BEEF-vdW on rev-vdW-DF2 geometries run on clean rutile SnO₂ (110) surface, ordered monolayer of the carboxylic acid C13H10O2 (R-COOH → RCOO* + H*, R = biphenyl-4-yl, H* on a surface anion) (remark: not checked against measurements; sensitive to the slab's thickness; a small difference, which magnifies errors) finished: grafting energy per additional molecule between grafting densities of 2.33 and 3.11 nm⁻² (negative = favourable) = -2.0 eV